Calculations on Ti2Ni9Pt (space group P4/mmm, no. 123) with r2SCAN yield a resistivity–mean free path product along the worst axis of 36.8 ×10⁻¹⁶ Ω m² and a transport spin polarization Pt of 14 %.
With r2SCAN, we obtain for Nd3Mn4Sn4 (space group Immm, no. 71) a resistivity–mean free path product along the worst axis of 42.4 ×10⁻¹⁶ Ω m².
Calculations on Sr2Cu3AuAl4 (space group P-4m2, no. 115) with r2SCAN yield a resistivity–mean free path product along the worst axis of 26.2 ×10⁻¹⁶ Ω m².
Calculations on AgGa5Al4 (space group C2/m, no. 12) with r2SCAN yield a resistivity–mean free path product along the worst axis of 17.1 ×10⁻¹⁶ Ω m².